Simulation summary

compound, space group, case, method, remark, result, measured
Ga5AlAs6, P1, "neutral arsenic antisite on the gallium site (As_{Ga}) (site 3 of 5), 24-site supercell, all Δμ = 0 relative to the elemental phases", DFT (PBEsol), doubtful, ΔE_f 1.91 eV, -
LiF, Fm-3m, "Pd substituting for Li, 1 in 27", WC, -, computed widest gap in the density of states around E_F 2.842 eV; computed ε(lowest unoccupied) − ε(highest occupied) 0.000 eV, "undoped LiF (Fm-3m): band gap = 13.7 eV (single crystal, optical absorption)"
Sr2PdPt3, R-3m, -, DFT (r2SCAN), -, density of states within about 0.4 eV of the Fermi energy 0.508 states/eV per atom; mixing enthalpy with respect to Fd-3m SrPt2 and Fd-3m SrPd2 -8.552 meV/atom, -
PbSnSTe, R3m, -, DFT (LDA), -, computed lowest direct bandgap 0.194 eV, -
wurtzite InP(10-10) surface, -, 14.4-Å-thick slab, PET-OMAD-S (machine-learned potential), -, surface energy per unit area 0.61 J m⁻², "InP (F-43m): surface energy = 0.86 J/m² ((110) face, fracture surface energy)"
wurtzite AlN(10-10) surface, -, 10.8-Å-thick slab, DFT (r2SCAN), -, computed band-gap energy 3.17 eV, "bulk AlN (wurtzite, P63mc): band gap = 6.28 eV (300 K)"
ordered AlP0.5As0.5, R3m, -, hybrid DFT (HSE06), -, computed widest gap in the density of states around E_F 2.043 eV; computed ε(lowest unoccupied) − ε(highest occupied) 2.043 eV, -
PdNiSi2, Pmn21, "(010) surface, 10.7 Å film", DFT (PBEsol), -, ⟨d_NN⟩ 2.330 angstrom; film thickness measured between the outermost atomic centers 9.506 angstrom; minimum nearest-neighbour distance 2.249 angstrom, -
InAlGa4N6, Cm, -, DFT (PBEsol), -, average high-frequency dielectric constant 6.048, -
H4NF, P63mc, "O substituting for N, 12.5% O", DFT (r2SCAN), doubtful, unit cell dimension c 7.143 angstrom, -
ordered AlSe0.25S0.75, P3m1, -, r2SCANh, -, computed widest gap in the density of states around E_F 2.101 eV; computed ε(lowest unoccupied) − ε(highest occupied) 2.101 eV, -
monoclinic CoGe(110) surface, C2/m, 3.6-Å-thick slab, DFT (r2SCAN), -, density of states within about 0.2 eV of the Fermi energy 0.866 states/eV per atom, -
tetragonal ZrO2(100) surface, -, 5.4-Å-thick slab, MACE-MPA-0 (machine-learned potential), -, surface energy per unit area 1.49 J m⁻², "ZrO2 (tetragonal, P42/nmc): mean surface energy = 0.9 J/m² (nanostructure, surface enthalpy, nanocrystalline samples, area from XRD crystallite size, oxide melt solution calorimetry)"
zinc-blende CdS, F-43m, "(110) surface, 4.2 Å film", rSCAN, doubtful: it includes the strain energy of another functional's geometry, surface energy per unit area 0.38 J m⁻², -
InAl4P3As2, R3m, "(11-20) surface, 4.0 Å film", DFT (PBE), -, ionization potential 5.76 eV, -
ordered Ba0.5Sr0.5TiO3, Fm-3m, -, DFT (PBEsol), -, computed band-gap energy 1.75 eV, "Ba0.5Sr0.5TiO3 (alloy, Pm-3m): optical gap = 3.96 eV (film)"
rocksalt YSb, -, -, revPBE, -, density of states within about 0.2 eV of the Fermi energy 0.143 states/eV per atom, -
Cd2Zn8Te5SSe4, Pm, -, DFT (PBE), -, conduction-band effective mass 0.10 m₀, -
Lu3ScS4, Pm-3m, -, DFT (r2SCAN), -, length of lattice vector a 5.330 angstrom, -
cubic Laves phase SrPt2, -, "substitutional tantalum impurity at the strontium site (Ta_{Sr}), 1 out of 8", SCAN, doubtful: it includes the strain energy of another functional's geometry, substitution energy E_sub 3.36 eV, -
beta-Ge3N4(0001) surface, -, 4.7-Å-thick slab, DFT (PBE), -, ionization potential 6.10 eV, -
Pb2Mg3As2O2, I4/mmm, "neutral Mg vacancy (4-fold site), 36-atom cell, from the pure elements", PET-MAD-S 1.6 (machine-learned potential), -, ΔE_f 4.86 eV, -
LiAlO2(001) surface, P41212, 6.3-Å-thick slab, DFT (PBEsol), -, electron affinity (EA) 2.53 eV, -
Ti2PtZn(110) surface, P4mm, 6.8-Å-thick slab, DFT (LDA), -, density of states within about 0.2 eV of the Fermi energy 1.141 states/eV per atom, -